crystal; system; functional; remark; Bader charge on Ti in the ground state [e]; max–min spread in initial-state Ti 2p3/2 chemical shifts among like atoms [eV]
bare (110) surface of rutile TiO2; "surface Ti atom (bonded to 5 O, and to Cl of the adsorbate; 1.3 Å below the adsorbate-free surface's top heavy atom; one of 3 alike) beside the adsorbed product of the step TiCl4 → TiCl3* + Cl*, adsorbate coverage of 0.87 per nm²"; r2SCAN on r2SCAN+rVV10 geometries; the product may have lower forms; 2.30; 0.11